DFT results

## amorphous In2O3, In atom (neighbours O at 2.07, 2.14, 2.24, 2.24, 2.26 and 2.33 Å; nearest metal In at 3.20 Å; 5.22 Å from the defect) at an O vacancy (charge +1; the missing O was bonded to 3 In; nearest metals In at 2.0 Å, In at 2.1 Å, In at 2.5 Å, In at 3.4 Å and In at 3.7 Å)
HSE06 on r2SCAN geometries results
remark: a learned potential made the glass; this form is never the stable one in HSE06
net s spin on the atom (in its PAW sphere): 0.002 electrons
net p spin on the atom (in its PAW sphere): 0.001 electrons
net d spin on the atom (in its PAW sphere): 0.001 electrons

## reduced-density amorphous InGaZnO₄ (ρ = 5.24 g cm⁻³), Zn atom (neighbours O at 1.88, 1.88 and 2.07 Å; H at 1.64 Å; nearest metal Zn at 2.78 Å; 1.64 Å from the defect) at an O vacancy holding two H (charge +1; as two H on metals; the missing O was bonded to 2 Ga and 2 Zn; nearest metals Ga at 1.8 Å, Zn at 2.1 Å, Ga at 2.7 Å, Zn at 3.0 Å and Zn at 3.6 Å)
HSE06 on r2SCAN geometries results
remark: a learned potential made the glass; the structure isn't a minimum in HSE06; this form is never the stable one in HSE06
net s spin on the atom (in its PAW sphere): -0.009 electrons
net p spin on the atom (in its PAW sphere): 0.037 electrons
net d spin on the atom (in its PAW sphere): 0.086 electrons

## a-In–Ga–Zn–O with cation ratio In:Ga:Zn = 1:3:2, Ga atom (neighbours O at 1.82, 1.86, 1.89 and 2.00 Å; nearest metal Ga at 2.84 Å; 1.82 Å from the defect) at an O vacancy (charge +1; the missing O was bonded to 2 Ga and 1 Zn; nearest metals Ga at 1.7 Å, Ga at 1.8 Å, Zn at 2.0 Å, Ga at 2.7 Å and Zn at 3.4 Å)
HSE06 on r2SCAN geometries results
remark: a learned potential made the glass; this form is never the stable one in HSE06
net s spin on the atom (in its PAW sphere): 0.004 electrons
net p spin on the atom (in its PAW sphere): 0.011 electrons
net d spin on the atom (in its PAW sphere): 0.007 electrons

## a-In–Ga–Zn–O with cation ratio In:Ga:Zn = 3:1:2, Ga atom (neighbours O at 1.85, 1.94, 1.97, 1.99 and 2.04 Å; nearest metal Ga at 2.84 Å; 4.25 Å from the defect) at an O vacancy holding one H (charge 0; as H on metal; the missing O was bonded to 3 In and 1 Ga; nearest metals Zn at 1.7 Å, Ga at 1.8 Å, In at 2.5 Å, Zn at 2.9 Å and Zn at 3.5 Å)
LAK on r2SCAN geometries results
remark: a learned potential made the glass; this form is never the stable one in HSE06
net s spin on the atom (in its PAW sphere): 0.002 electrons
net p spin on the atom (in its PAW sphere): 0.002 electrons
net d spin on the atom (in its PAW sphere): 0.000 electrons

## amorphous Ga-Zn-O with Ga:Zn = 5:1, Ga atom (neighbours O at 1.84, 1.89, 1.95, 2.01 and 2.02 Å; nearest metal Ga at 2.81 Å; 4.15 Å from the defect) at an O vacancy (charge +1; the missing O was bonded to 2 Ga and 2 Zn; nearest metals Ga at 1.8 Å, Zn at 2.0 Å, Zn at 2.2 Å, Ga at 2.3 Å and Ga at 3.2 Å)
LAK on r2SCAN geometries results
remark: a learned potential made the glass; this form is never the stable one in HSE06
net s spin on the atom (in its PAW sphere): 0.005 electrons
net p spin on the atom (in its PAW sphere): 0.005 electrons
net d spin on the atom (in its PAW sphere): 0.001 electrons

## amorphous In-Ga-O with In:Ga = 1:5, Ga atom (neighbours O at 1.88, 1.90, 1.90, 1.99 and 2.07 Å; nearest metal Ga at 2.91 Å; 3.92 Å from the defect) at an O vacancy (charge +1; the missing O was bonded to 3 Ga; nearest metals Ga at 1.5 Å, Ga at 1.9 Å, Ga at 2.1 Å, Ga at 3.2 Å and Ga at 3.5 Å)
LAK on r2SCAN geometries results
remark: a learned potential made the glass; this form is never the stable one in HSE06
net s spin on the atom (in its PAW sphere): 0.002 electrons
net p spin on the atom (in its PAW sphere): 0.001 electrons
net d spin on the atom (in its PAW sphere): 0.001 electrons

## amorphous In-Ga-O with In:Ga = 1:2, In atom (neighbours O at 2.05, 2.11, 2.13, 2.13, 2.16 and 2.39 Å; nearest metal Ga at 3.10 Å; 4.7 Å from the defect) at an O vacancy holding one H (charge 0; as H on metal; the missing O was bonded to 2 In and 1 Ga; nearest metals Ga at 1.8 Å, In at 2.2 Å, In at 2.3 Å, Ga at 3.0 Å and Ga at 3.4 Å)
r2SCAN meta-GGA results
remark: a learned potential made the glass; this form is never the stable one in HSE06
net s spin on the atom (in its PAW sphere): 0.002 electrons
net p spin on the atom (in its PAW sphere): 0.001 electrons
net d spin on the atom (in its PAW sphere): 0.001 electrons

## amorphous In-Ga-Zn oxide (In:Ga:Zn = 1:2:1), O atom (neighbours Ga at 1.80 Å (which has 3 O), Zn at 1.93 Å (4 O), In at 2.18 Å (6 O); 4.39 Å from the defect) at an O vacancy holding one H (charge 0; as H on metal; the missing O was bonded to 1 In and 2 Ga; nearest metals Ga at 1.9 Å, In at 2.1 Å, Ga at 2.6 Å, Zn at 2.7 Å and In at 3.3 Å)
HSE06 on r2SCAN geometries results
remark: a learned potential made the glass; this form is never the stable one in HSE06
net s spin on the atom (in its PAW sphere): 0.003 electrons
net p spin on the atom (in its PAW sphere): 0.034 electrons

## am-Ga₂O₃, O atom (neighbours Ga at 1.87 Å (which has 4 O), Ga at 1.92 Å (5 O), Ga at 1.99 Å (6 O); 2.27 Å from the defect) at an O vacancy holding one H (charge 0; as H on metal; the missing O was bonded to 4 Ga; nearest metals Ga at 1.6 Å, Ga at 2.0 Å, Ga at 2.2 Å, Ga at 2.2 Å and Ga at 3.3 Å)
LAK on r2SCAN geometries results
remark: a learned potential made the glass; it may ionize in a larger cell; this form is never the stable one in HSE06
net s spin on the atom (in its PAW sphere): 0.005 electrons
net p spin on the atom (in its PAW sphere): 0.045 electrons

## amorphous Ga-Zn oxide (Ga:Zn = 1:5), Zn atom (neighbours O at 1.93, 1.96 and 2.06 Å; nearest metal Ga at 2.71 Å; 1.96 Å from the defect) at an O vacancy holding one H (charge 0; as H on metal; the missing O was bonded to 1 Ga and 3 Zn; nearest metals Ga at 1.6 Å, Zn at 2.0 Å, Zn at 2.1 Å, Zn at 2.8 Å and Ga at 3.2 Å)
HSE06 on r2SCAN geometries results
remark: a learned potential made the glass; this form is never the stable one in HSE06
net s spin on the atom (in its PAW sphere): 0.067 electrons
net p spin on the atom (in its PAW sphere): 0.054 electrons
net d spin on the atom (in its PAW sphere): 0.006 electrons

## a-In–Ga–Zn–O with cation ratio In:Ga:Zn = 1:1:4, In atom (neighbours O at 2.01, 2.09, 2.17, 2.20 and 2.22 Å; nearest metal Zn at 2.67 Å; 4.36 Å from the defect) at an O vacancy (charge +1; the missing O was bonded to 1 Ga and 3 Zn; nearest metals Ga at 1.7 Å, Zn at 1.7 Å, Zn at 2.2 Å, Zn at 2.6 Å and Zn at 2.9 Å)
r2SCAN meta-GGA results
remark: a learned potential made the glass; this form is never the stable one in HSE06
net s spin on the atom (in its PAW sphere): 0.001 electrons
net p spin on the atom (in its PAW sphere): 0.000 electrons
net d spin on the atom (in its PAW sphere): 0.000 electrons

## a-In–Ga–Zn–O with cation ratio In:Ga:Zn = 2:1:1, In atom (neighbours O at 2.05, 2.06, 2.07, 2.12 and 2.48 Å; nearest metal Ga at 3.09 Å; 2.77 Å from the defect) at interstitial H (charge 0; as H on metal; nearest metals Zn at 1.7 Å, In at 2.1 Å, Zn at 2.6 Å, In at 2.8 Å and In at 3.0 Å)
r2SCAN meta-GGA results
remark: a learned potential made the glass; the structure isn't a minimum in HSE06; this form is never the stable one in HSE06
net s spin on the atom (in its PAW sphere): -0.001 electrons
net p spin on the atom (in its PAW sphere): -0.002 electrons
net d spin on the atom (in its PAW sphere): -0.001 electrons

## a-In–Ga–Zn–O with cation ratio In:Ga:Zn = 2:1:2, Zn atom (neighbours O at 1.98, 2.01, 2.06 and 2.11 Å; nearest metal In at 2.97 Å; 2.02 Å from the defect) at an O vacancy (charge +1; the missing O was bonded to 2 Ga and 1 Zn; nearest metals Ga at 1.7 Å, Zn at 2.0 Å, Ga at 2.3 Å, Zn at 3.0 Å and In at 3.1 Å)
LAK on r2SCAN geometries results
remark: a learned potential made the glass; it may ionize in a larger cell; this form is never the stable one in HSE06
net s spin on the atom (in its PAW sphere): 0.004 electrons
net p spin on the atom (in its PAW sphere): 0.010 electrons
net d spin on the atom (in its PAW sphere): 0.012 electrons

## amorphous Ga-Zn oxide (Ga:Zn = 2:1), O atom (neighbours Ga at 1.91 Å (which has 4 O), Ga at 1.94 Å (4 O), Ga at 1.96 Å (4 O); 2.22 Å from the defect) at an O vacancy (charge +1; the missing O was bonded to 3 Ga; nearest metals Ga at 1.6 Å, Ga at 1.8 Å, Ga at 1.9 Å, Ga at 3.3 Å and Zn at 3.5 Å)
r2SCAN meta-GGA results
remark: a learned potential made the glass; it may ionize in a larger cell; this form is never the stable one in HSE06
net s spin on the atom (in its PAW sphere): 0.013 electrons
net p spin on the atom (in its PAW sphere): 0.044 electrons

## amorphous In-Ga-Zn oxide (In:Ga:Zn = 5:1:3), Zn atom (neighbours O at 1.91, 1.98, 1.99 and 2.32 Å; nearest metal Ga at 2.91 Å; 4.74 Å from the defect) at an O vacancy holding one H (charge 0; as H on metal; the missing O was bonded to 2 In, 1 Ga and 1 Zn; nearest metals In at 2.0 Å, In at 2.0 Å, In at 2.6 Å, In at 3.3 Å and Ga at 3.5 Å)
r2SCAN meta-GGA results
remark: a learned potential made the glass; the structure isn't a minimum in HSE06; it may ionize in a larger cell; this form is never the stable one in HSE06
net s spin on the atom (in its PAW sphere): 0.009 electrons
net p spin on the atom (in its PAW sphere): 0.004 electrons
net d spin on the atom (in its PAW sphere): -0.001 electrons

## amorphous In-Zn-O with In:Zn = 2:1, In atom (neighbours O at 2.07, 2.13, 2.21 and 2.22 Å; nearest metal Zn at 3.24 Å; 2.04 Å from the defect) with the most spin in its sphere at an O vacancy (charge +1; the missing O was bonded to 4 In; nearest metals In at 2.0 Å, In at 2.3 Å, In at 2.4 Å, In at 2.8 Å and Zn at 3.7 Å)
r2SCAN meta-GGA results
remark: a learned potential made the glass; the structure isn't a minimum in HSE06; it may ionize in a larger cell; this form is never the stable one in HSE06
net s spin on the atom (in its PAW sphere): 0.126 electrons
net p spin on the atom (in its PAW sphere): 0.093 electrons
net d spin on the atom (in its PAW sphere): 0.001 electrons

## a-In–Ga–Zn–O with cation ratio In:Ga:Zn = 1:4:1, In atom (neighbours O at 2.11, 2.20, 2.20, 2.23, 2.24 and 2.33 Å; nearest metal Ga at 3.26 Å; 4.68 Å from the defect) at an O vacancy (charge +1; the missing O was bonded to 1 In, 2 Ga and 1 Zn; nearest metals In at 2.1 Å, Ga at 2.4 Å, Zn at 2.6 Å, Ga at 2.8 Å and Zn at 3.2 Å)
r2SCAN meta-GGA results
remark: a learned potential made the glass; this form is never the stable one in HSE06
net s spin on the atom (in its PAW sphere): 0.003 electrons
net p spin on the atom (in its PAW sphere): 0.000 electrons
net d spin on the atom (in its PAW sphere): 0.000 electrons

## amorphous In-Ga-Zn oxide (In:Ga:Zn = 2:1:3), In atom (neighbours O at 2.11, 2.13, 2.16, 2.19 and 2.19 Å; nearest metal Zn at 2.93 Å; 2.36 Å from the defect) at an O vacancy (charge +1; the missing O was bonded to 2 In and 2 Zn; nearest metals In at 1.9 Å, Zn at 2.1 Å, In at 2.4 Å, Zn at 2.5 Å and Zn at 3.5 Å)
r2SCAN meta-GGA results
remark: a learned potential made the glass; this form is never the stable one in HSE06
net s spin on the atom (in its PAW sphere): 0.002 electrons
net p spin on the atom (in its PAW sphere): 0.003 electrons
net d spin on the atom (in its PAW sphere): 0.003 electrons

## a-In–Ga–Zn–O with cation ratio In:Ga:Zn = 5:1:6, Zn atom (neighbours O at 1.90, 1.93, 2.06 and 2.33 Å; H at 1.99 Å; nearest metal Zn at 2.89 Å; 1.99 Å from the defect) at interstitial H (charge 0; as H on metal; nearest metals Zn at 1.7 Å, Zn at 2.0 Å, Zn at 2.5 Å, In at 2.6 Å and Zn at 3.0 Å)
HSE06 on r2SCAN geometries results
remark: a learned potential made the glass; the structure isn't a minimum in HSE06; this form is never the stable one in HSE06
net s spin on the atom (in its PAW sphere): -0.006 electrons
net p spin on the atom (in its PAW sphere): 0.004 electrons
net d spin on the atom (in its PAW sphere): 0.022 electrons

## amorphous In-Ga-Zn oxide (In:Ga:Zn = 1:3:6), Zn atom (neighbours O at 1.90, 1.92, 1.93 and 1.94 Å; nearest metal Zn at 2.89 Å; 4.36 Å from the defect) at an O vacancy holding two H (charge +1; as two H on metals; the missing O was bonded to 4 Zn; nearest metals Zn at 1.8 Å, Zn at 2.1 Å, Zn at 2.5 Å, Zn at 2.8 Å and Ga at 3.4 Å)
HSE06 on r2SCAN geometries results
remark: a learned potential made the glass; the structure isn't a minimum in HSE06; this form is never the stable one in HSE06
net s spin on the atom (in its PAW sphere): -0.016 electrons
net p spin on the atom (in its PAW sphere): 0.009 electrons
net d spin on the atom (in its PAW sphere): 0.084 electrons

## a-In–Ga–Zn–O with cation ratio In:Ga:Zn = 1:1:2, Zn atom (neighbours O at 1.86, 1.94 and 2.24 Å; H at 1.69 Å; nearest metal Ga at 2.77 Å; 1.69 Å from the defect) at an O vacancy holding one H (charge 0; as H on metal; the missing O was bonded to 1 In and 3 Zn; nearest metals Zn at 1.7 Å, In at 1.9 Å, Zn at 2.1 Å, Zn at 2.6 Å and Zn at 3.5 Å)
HSE06 on r2SCAN geometries results
remark: a learned potential made the glass; it may ionize in a larger cell; this form is never the stable one in HSE06
net s spin on the atom (in its PAW sphere): -0.004 electrons
net p spin on the atom (in its PAW sphere): 0.004 electrons
net d spin on the atom (in its PAW sphere): 0.020 electrons

## amorphous In-Zn-O with In:Zn = 1:3, Zn atom (neighbours O at 1.93, 1.95 and 1.98 Å; nearest metal Zn at 2.85 Å; 1.58 Å from the defect) at an O vacancy (charge +1; the missing O was bonded to 1 In and 3 Zn; nearest metals Zn at 1.6 Å, In at 2.1 Å, Zn at 2.1 Å, Zn at 2.5 Å and Zn at 3.1 Å)
r2SCAN meta-GGA results
remark: a learned potential made the glass; it may ionize in a larger cell; this form is never the stable one in HSE06
net s spin on the atom (in its PAW sphere): 0.031 electrons
net p spin on the atom (in its PAW sphere): 0.031 electrons
net d spin on the atom (in its PAW sphere): 0.009 electrons

## amorphous In-Ga oxide (In:Ga = 3:1), In atom (neighbours O at 2.15, 2.22, 2.25, 2.26, 2.28 and 2.31 Å; nearest metal In at 3.31 Å; 4.7 Å from the defect) at an O vacancy (charge +1; the missing O was bonded to 3 In and 1 Ga; nearest metals Ga at 1.9 Å, In at 2.1 Å, In at 2.4 Å, In at 2.5 Å and In at 3.7 Å)
r2SCAN meta-GGA results
remark: a learned potential made the glass; this form is never the stable one in HSE06
net s spin on the atom (in its PAW sphere): 0.004 electrons
net p spin on the atom (in its PAW sphere): 0.003 electrons
net d spin on the atom (in its PAW sphere): 0.002 electrons

## amorphous In-Zn-O with In:Zn = 1:1, O atom (neighbours Zn at 2.03 Å (which has 4 O), In at 2.17 Å (5 O), In at 2.31 Å (4 O), In at 2.49 Å (5 O); 3.02 Å from the defect) at an O vacancy (charge +1; the missing O was bonded to 2 In and 1 Zn; nearest metals In at 2.0 Å, Zn at 2.1 Å, In at 2.3 Å, In at 3.1 Å and Zn at 3.8 Å)
r2SCAN meta-GGA results
remark: a learned potential made the glass; it may ionize in a larger cell; this form is never the stable one in HSE06
net s spin on the atom (in its PAW sphere): 0.007 electrons
net p spin on the atom (in its PAW sphere): 0.056 electrons